Computed values

DFT-PBE run on Sc4Al3Cu (space group Im-3m) finished: density ρ = 3.534 g/cm^3, mean NN distance = 2.914 angstrom, length of lattice vector a = 6.730 angstrom, average distance from Cu to its 8 nearest neighbors = 2.914 angstrom, average distance from Al to its 8 nearest neighbors = 2.914 angstrom